Calculated properties

We ran r²SCAN+rVV10 on K2SnAs2Se6 in P-3 and found that its density ρ is 4.31 g/cc, its signed distance to the hull of all other phases (positive above) is -18 meV atom⁻¹ and its energy of cohesion is 3.17 eV/atom.

When an ordered PbZr0.5Ti0.5O3(101) slab in P4mm is calculated with r2SCAN, the surface formation energy is 0.99 J/m².

When Ti3FeAs2 in P-4m2 is calculated with r2SCAN, the largest atom-resolved magnetic moment is 2.34 μB, the saturation magnetization is 0.00 T, the magnitude of the spin polarization at the Fermi level is 0.00 % and the min(E_non-FM) − E_FM is -74 meV per magnetic atom.

When TiCoBi in F-43m is calculated with PBEsol, the magnetic moment per atom is 0.00 Bohr magnetons per atom.